Simulation summary

* Ti-site vacancy in a-TiN, mean of the per-site values: PBEsol on r2SCAN geometries (remark: not checked against measurements; a learned potential made the glass; sites were chosen for an easy hop of the host's atom) formation energy under Ti-rich conditions (μ_Ti set to bulk Ti) 2.98 eV
* fluorinated wurtzite ZnO(10-10), with 11.9 F per nm², reaction Zn* + 2 F* + NH3(g) → Zn vacancy + ZnF(NH2)(g) + HF(g) at a top Zn atom (originally bonded to 4 F and 1 O), 1.34 nm² cell: r2SCAN+rVV10 (remark: this method missed its lab check on which materials etch; the surface is metastable, as it has a lower form) overall reaction energy per removed atom 3.22 eV
* free-standing (100) slab of polar orthorhombic (Pca21) ZrO2 with 7 cation layers, c as the polar axis, unpassivated: r2SCAN+rVV10 (remark: this method missed its lab check) relative change in interlayer spacing from the bulk value for cation layers 1 and 2 (layer 1 at the surface, mean of the two faces) 1.2 %, relative change in interlayer spacing from the bulk value for cation layers 2 and 3 (layer 1 at the surface, mean of the two faces) 0.8 %, relative change in interlayer spacing from the bulk value for cation layers 3 and 4 (layer 1 at the surface, mean of the two faces) 0.5 %
* Nb3Be2 (P4/mbm, #127): TASK (remark: not checked against measurements) ρλ along the a axis at constant λ 10.8 ×10⁻¹⁶ Ω m², resistivity–mean free path product for transport along c, constant-λ approximation 7.56 ×10⁻¹⁶ Ω m², orientation-averaged ρ₀λ figure of merit in the constant-mean-free-path approximation 9.44 ×10⁻¹⁶ Ω m²
* the aqueous cleavage of the Si-O bond of SiF3-OSi(OH)3 (a cluster model of SiO2) by water (helped by H2SO4), 3 further explicit waters, etchant at 1 mol/L, its parts already together, associative path: ωB97M-V/SMD//B3LYP-D4 (remark: this method missed its lab check) relative Gibbs energy of the post-reaction complex (25 °C, separated reactants as zero) 35.3 kJ mol⁻¹
* Si–N hydrolysis (cluster: Si(OH)3-NHCH3, model for: SiCN, reagent and solvent: water), associative route in pure H₂O, 3 explicit waters in addition to the reactants: PBE0-D3(BJ)/SMD//B3LYP-D4 (remark: this method missed its lab check; in ωB97M-V/SMD it lies below a neighboring minimum, so is no barrier from that side) Gibbs free energy difference ΔG at 25 °C of transition state 1 (Si-O formation accompanied by H transfer) with respect to the sum of the isolated reactants 45.4 kJ mol⁻¹, relative Gibbs energy of TS2 (2 H transfers, 25 °C, separated reactants = 0) 38.4 kJ mol⁻¹
* gaseous Pd(PMe3), name: (trimethylphosphine)palladium: ωB97M-V//ωB97X-D3(BJ) (remark: not checked against measurements) vertical IE 6.78 eV, adiabatic ionization potential 6.59 eV
* methylated amorphous SiO2 as a model for SiOCH, with 2.8 Si–CH3 nm⁻² and 1.4 OH nm⁻², reaction Ru(tmm)(CO)3 → Ru(tmm)(CO)2* + CO (Ru(tmm)(CO)3 = tricarbonyl(trimethylenemethane)ruthenium) at a full inhibitor layer of HCOOH (bound by HCOOH + OH* → CHO2* + H2O; 1.4 per nm²), 1.45 nm² periodic slab, gas held at 10 Pa: transition-state theory on ωB97M-V//r2SCAN+rVV10 (remark: not checked against measurements; an unconfirmed saddle; one patch of a glass that a learned potential made; the slab may have a lower form; with estimated vibrations) Arrhenius activation energy of the surface reaction starting from the adsorbed state at 250 °C 1.60 eV, decadic logarithm of the rate coefficient in s⁻¹ for reaction out of the adsorbed state at 250 °C -2.4, log10 of the reverse rate constant in s⁻¹ at 250 °C 8.0, decadic logarithm of the reaction probability per incident molecule at 250 °C -15.6
* sinoite (Si2N2O), vacant silicon site (VSi), charge +1, spin 1/2, about C1 symmetry, nucleus: Si with 1 O at 1.64 Å and 3 N at 1.70 to 1.72 Å, 1.64 Å from the atom with the most spin: HSE06 (remark: the state is in doubt; the isotropic part lacks core polarization) isotropic part of the ²⁹Si hyperfine tensor 41.3 MHz, anisotropic HF interaction constant b for ²⁹Si (defined by A∥ = a + 2b) -1.08 MHz
* free-standing (111) slab of polar orthorhombic (Pca21) Hf0.5Zr0.5O2 with 5 cation layers, polar axis [001], Hf planes alternating with Zr planes, O → 2 F substitution at a coverage of 4 per 45 Å² on each surface: one-shot HSE06 on r2SCAN+rVV10 orbitals and geometries (remark: not checked against measurements; includes the effect of the field from its faces' net charge) surface excess energy per unit area, averaged over the top and bottom surfaces and referenced to the crystal and free HF and H2O at 0 K -0.773 J m-2, energy above the monoclinic bulk (space group P21/c), with HF and H2O referenced to the free molecules at 0 K -152.9 meV per cation, substitution energy per O replaced with 2 F, relative to the clean slab, with HF as reactant and H2O as by-product (negative if exothermic) -1.465 eV
* amorphous hydrogenated silicon carbonitride (a-SiCN:H) containing 39 at.% hydrogen (Si36N22C28H54 model), one Xe atom, lowest-energy site in one cell, centered 2.79 Å from the nearest atom of the pristine glass, shortest contact Xe–H 2.84 Å: rev-vdW-DF2 on r2SCAN+rVV10 geometries (remark: not checked against measurements; the glass is a bond-switching model) insertion energy (from the gas phase, negative when bound) -0.35 eV
* Al(EtCp) adsorbed on Al-terminated RuAl(100): rev-vdW-DF2 (remark: this method missed its lab check on binding energies) harmonic ΔG_ads at 200 °C, 10 Pa 0.39 eV, harmonic ΔG_ads at 300 °C, 10 Pa 0.67 eV, harmonic ΔG_ads at 400 °C, 10 Pa 0.94 eV